Sr3Rh3Sn (Cmcm, orthorhombic) | DFT (r2SCAN) | average Sr Bader charge: 1.28 e | average Rh Bader charge: -1.21 e | average Sn Bader charge: -0.21 e
ScMg3 (P63/mmc) | DFT (r2SCAN) | lightness (L*): 81 | a* (CIELAB colour): 4 | CIE 1976 b* coordinate: 6 | chroma in the CIE L*a*b* colour space: 7
painite (CaAl9ZrO15(BO3)) | DFT (r2SCAN) | elastic constant C11: 406 GPa | elastic constant C12: 153 GPa | elastic constant C13: 107 GPa | elastic constant C33: 421 GPa | elastic constant C44: 120 GPa
CuMgScSe3 (Cmcm, orthorhombic) | DFT (r2SCAN) | electron effective mass: 0.95 m₀